Computed values

Compound, Space group, System, Theory, Remark, Energy of formation [eV per atom], measured
BiGaCl6, R-3, -, WC, doubtful: it includes the strain energy of another functional's geometry, -1.00, -
tetragonal VIr4Pd3, "I4/mmm, no. 139", -, BLYP, doubtful: it includes the strain energy of another functional's geometry, -0.03, -
SnGeSc4S8, R3m, -, hybrid DFT (HSE06), -, -1.51, -
SnBe3S3Se, Pmm2, -, hybrid DFT (HSE06), -, -0.72, -
cubic Mg4Hf4Cu3AgIn4, "P-43m, no. 215", -, optB88-vdW, doubtful: it includes the strain energy of another functional's geometry, -0.03, -
orthorhombic CaVS3, "Pnma, no. 62", -, hybrid DFT (HSE06), -, -1.42, -
trigonal Zn3Ga3Si2TaO14, "P321, no. 150", -, r2SCAN+rVV10, doubtful: it includes the strain energy of another functional's geometry, -2.33, -
Ti5Mo4Al, P4/mmm, -, r2SCAN+rVV10, -, -0.15, -
HfTi2Zn2Al2, C2/m, -, r2SCAN-L, doubtful: it includes the strain energy of another functional's geometry, -0.32, -
MgTiN2, I-42d, -, DFT (r2SCAN), -, -1.49, -
monoclinic Co2Ag3Al2, "C2/m, no. 12", -, DFT-PBEsol, -, -0.03, -
monoclinic C6F6, "P21/c, no. 14", -, DFT (LDA), doubtful: it includes the strain energy of another functional's geometry, -0.94, -
tetragonal LaIrC2, "P41, no. 76", -, DFT-PBEsol, -, -0.33, -
BAl2Sb2As, P3m1, -, r2SCAN-L, -, 0.16, -
orthorhombic Ba8Cu3Au3Zn2, "Fmm2, no. 42", "Fmm2 ordering, 25% unlike pairs", r2SCAN+SOC, doubtful: it includes the strain energy of another functional's geometry, -0.34, -
monoclinic Ca2ScIn3O8, "Cm, no. 8", -, DFT-PBEsol, -, -2.40, -
tetragonal ZrNi2As2, "I4/mmm, no. 139", -, DFT-PBEsol, -, -0.59, -
trigonal ordered Mo0.5W0.5SiC2, "P3m1, no. 156", -, r2SCAN-L, -, 0.14, -
orthorhombic Ti6InSn, "Pmm2, no. 25", -, DFT (r2SCAN), -, -0.26, -
HfMo3V2N6, P3m1, -, PET-OMat-S (machine-learned potential), -, -0.81, -
Sn5Te6, R-3m, -, SCAN, doubtful: it includes the strain energy of another functional's geometry, -0.20, -
Y2WO6, C2/m, -, DFT-PBEsol, -, -3.08, Y2WO6 (P2/c): formation enthalpy -2929 kJ/mol
ZrNi3Ge2Si2, Pm, -, SevenNet-l3i5 (machine-learned potential), -, -0.44, -
inverse Heusler Mn2CoSi, -, -, OFR2, doubtful, -0.40, -
rhombohedral Au3NbSeTe3, "R3m, no. 160", -, DFT (r2SCAN), -, -0.34, -
rhombohedral PbHg2ZnSe4, "R3m, no. 160", -, mBEEF, doubtful: it includes the strain energy of another functional's geometry, -0.34, -
Be2SnPbP4, I-4, -, DFT (r2SCAN), -, -0.19, -
triclinic BaK2GeSSe3, "P1, no. 1", -, LAK, doubtful: it includes the strain energy of another functional's geometry, -1.35, -
VHg, R-3m, -, AM05, not the ground state, 0.46, -
Sc3Ga, I4/mmm, -, DFT (r2SCAN), -, -0.32, -
Zr4TiSe5, C2/m, -, LAK, doubtful: it includes the strain energy of another functional's geometry, -1.11, -
orthorhombic ordered BeHg0.5Zn0.5Se0.5Te1.5, "Pmm2, no. 25", -, hybrid DFT (HSE06), -, -0.48, -